First-principles data

Ca1 Ir1 P1 (P2$_{1}$3) | DFT-r2SCAN | electric field gradient V$_{zz}$ at Ir: 29.5 ×10²¹ V/m² | asymmetry parameter of the electric field gradient at Ir: 0.00
tetragonal NbP(001)/cubic Cs$_{2}$PbCl$_{6}$(100) | r2SCAN+rVV10 | interface dipole barrier: 0.32 eV
BaSrBiMgO6 (F-43m) | DFT-r2SCAN | magnon stiffness constant D: 763 meV Å² | exchange stiffness: 2.2 pJ/m
Ga1 O5 Sr1 Ta1 (C2/c), iron atom occupying a tantalum lattice site (Fe$_{Ta}$) | r2SCAN with HSE06 band edges | E$_{c}$ − ε(3-/2-): 0.29 eV
La2IrZn7 (P-4m2), 193Ir Mössbauer spectrum | DFT-r2SCAN | quadrupole splitting (QS) at the Ir site: 0.54 mm/s | electric field gradient V$_{zz}$ at Ir: 3.48 ×10²¹ V/m² | asymmetry parameter of the electric field gradient at Ir: 0.00
As1 Ir1 Sb1 (P2$_{1}$/c), tellurium atom occupying an arsenic lattice site (Te$_{As}$) | DFT-HSE06 (remark: further charges may be stable) | ε(-/+) − E$_{v}$: 0.80 eV | E$_{c}$ − ε(-/+): 0.47 eV
Bi2 Ir1 Ti6 (P-62m) | DFT-r2SCAN | electric field gradient V$_{zz}$ at Ir: 36.8 ×10²¹ V/m² | asymmetry parameter of the electric field gradient at Ir: 0.09 | Ir quadrupolar coupling constant C$_{Q}$ (absolute value): 725 MHz | highest ν$_{NQR}$(Ir): 363 MHz
baghdadite (Ca$_{3}$ZrSi$_{2}$O$_{9}$), cobalt atom occupying a zirconium lattice site (Co$_{Zr}$), under the most favorable growth conditions for the defect | r2SCAN with HSE06 band edges | formation energy E$_{f}$ of the defect with charge +3 for a Fermi level at the top of the valence band: -0.21 eV | formation energy E$_{f}$ of the defect with charge +2 for a Fermi level at the top of the valence band: 0.39 eV | formation energy E$_{f}$ of the defect with charge +1 for a Fermi level at the top of the valence band: 0.49 eV
Fe4 Ge2 Zr3 (P-62m) | r2SCAN+SOC | Zr orbital magnetic moment (spin quantization axis along c): -0.010 μB | orbital magnetic moment of zirconium with spins along [210]: -0.008 μB
Fe1 Pt5 Rh2 (Fmmm) | r2SCAN+SOC | Fe orbital magnetic moment (spin quantization axis along a): 0.056 μB | Rh orbital magnetic moment (spin quantization axis along a): 0.039 μB | Fe orbital magnetic moment (spin quantization axis along b): 0.058 μB | Rh orbital magnetic moment (spin quantization axis along b): 0.069 μB
Al2 Au1 Mg1 (Cmcm) | DFT-r2SCAN | lowest plasmon energy: 13.98 eV | width of the photon-energy range with hyperbolic dispersion: 0.00 eV
Cd1 Cu2 S1 Se3 Sn1 (Cm) | DFT-r2SCAN | 1D u$_{rms}$(Cu) at 0 K: 0.056 Å | 1D u$_{rms}$(Cd) at 0 K: 0.046 Å | 1D u$_{rms}$(Sn) at 0 K: 0.039 Å | 1D u$_{rms}$(Se) at 0 K: 0.044 Å | 1D u$_{rms}$(S) at 0 K: 0.052 Å